crystal  case  theory  remark  reaction energy with the products still adsorbed, referenced to the separated reactants [eV]  net reaction energy with reactants and products at infinite separation [eV]  ΔE, separated reactants → separated products, annealed surface [eV]  desorption energy E_des of the gas-phase product [eV]
dried amorphous SiO2, with strained, exposed Si and 1.4 free OH per nm²  reaction C6H6N* + H2 → aniline + H* at a full inhibitor layer of aniline (bound by aniline → C6H6N* + H*; 1.4 per nm²), 1.45 nm² cell  r²SCAN+rVV10  this method missed its lab check on layers' densities and losses; one patch of a glass that a learned potential made; the slab has a lower form  0.61  1.20  0.95  0.58